Calculations on the mean spectrum of 8 random O atoms in amorphous In-Zn oxide (In:Zn = 1:2) (defect-free, quenched sample 6, 1 eV broadening, energy scale calibrated to ZnO's measured peak) with r²SCAN with half a core hole (remark: not checked against measurements; a learned potential made the glass) yield a peak cross-section of the O K-edge absorption (the only peak) of 0.96 Mb.
Calculations on the mean spectrum of 56 random O atoms in amorphous In-Zn oxide (In:Zn = 5:1) (defect-free, 1 eV broadening, energy scale calibrated to ZnO's measured peak) with r²SCAN with a full core hole (remark: not checked against measurements; a learned potential made the glass) yield a peak cross-section of the O K-edge absorption (1st of 2 peaks) of 0.98 Mb and a peak cross-section of the O K-edge absorption (2nd of 2 peaks) of 0.68 Mb.